DFT results

Ta<sub>4</sub>GaC<sub>3</sub> in #194 was studied in r2SCAN meta-GGA, where its shear modulus equals 158 GPa and its Young's modulus equals 392 GPa.
Within G0W0@r²SCAN, Pt2Si3 in P63/mmc is found to have a lifetime of electrons at 2 eV by G0W0 of 12.8 fs, an inelastic mean free path of electrons at 2 eV by G0W0 of 7.1 nm, an inelastic mean free path of electrons at 5 eV by G0W0 of 1.67 nm, a lifetime of holes at 2 eV by G0W0 of 12.4 fs and an inelastic mean free path of holes at 2 eV by G0W0 of 7.7 nm.
Within r²SCAN+rVV10, Na<sub>2</sub>ZrS<sub>3</sub> in #12 is found to have a volume of 20.7 Å³/atom.
Within Boltzmann equation in the hybrid HSE06, NaGe<sub>3</sub>P<sub>3</sub> in #26 is found to have a share of the lattice thermal conductivity that is tunnelling between modes in HSE06 at 300 K of 2.58 %, a ratio of the best direction's lattice thermal conductivity to the worst's at 300 K by the Boltzmann equation in HSE06 of 12.69, a lattice thermal conductivity in its worst direction at 300 K by the Boltzmann equation in HSE06 of 0.69 W/(m K), a mean width of the phonons, as a share of their frequency, in HSE06 at 300 K of 1.3 % and a mean lattice thermal conductivity at 300 K by the Boltzmann equation in HSE06 of 3.78 W/(m K).
NbMnCo<sub>4</sub> in #216 was studied in r2SCAN meta-GGA, where its largest atomic moment equals 3.64 μB, its magnetisation equals 1.46 T, its size of the spin polarisation at Fermi level equals 34 % and its lead of parallel spins over the best other order equals 76 meV per magnetic atom.
Within r2SCAN meta-GGA, BaZnGeSe<sub>4</sub> in #40 is found to have a shear modulus of 16 GPa and a Young's modulus of 41 GPa.
Within r²SCAN, from the optical spectrum, CaNi<sub>5</sub> in #191 is found to have a plasma energy of the free electrons of 4.48 eV.
Within r2SCAN meta-GGA, K<sub>3</sub>Se<sub>5</sub> in #1 is found to have a volume of 33.3 Å³/atom.
Within phonons alone in r²SCAN, at 300 K, Ti<sub>3</sub>CuO in #63 is found to have a mean free path of electrons at 300 K in r2SCAN, with any correction for spin-orbit coupling of 2.0 nm and a phonon-limited resistivity at 300 K of 88.69 μΩ cm.
CuAuTe2Se2 in P2/c was studied in r²SCAN+rVV10, where its formation energy equals -0.08 eV/atom.
Within AMSET without the carriers' screening of phonons (r²SCAN's bands fitted to HSE06's, with spin-orbit coupling), Bi2OSe2 in P4/nmm is found to have a mobility of holes at 300 K by AMSET of 141 cm²/(V s), a peak power factor with holes at 300 K by AMSET of 14.9 μW/(cm K²), a Seebeck coefficient with 10¹⁹ holes per cm³ at 300 K by AMSET of 248 μV/K, a peak figure of merit with holes at 300 K for an assumed lattice of 0.35, a mobility of holes at 300 K by AMSET along the second-best axis of 211 cm²/(V s) and a rate at which polar phonons scatter holes in the pure crystal at 300 K of 71.5 per ps.
Within r2SCAN meta-GGA, Ti6N in P-31m is found to have a volume of 15.4 Å³/atom.